Simulation summary

crystal; space group; case; functional; emission linewidth at 300 K for hole capture by the -1 charge state [eV]
Ga5As3Se3; Pmm2; Cr on Ga's site, site 2g at 0 0.34 0.01; r2SCAN+rVV10 with HSE06 band edges; 0.22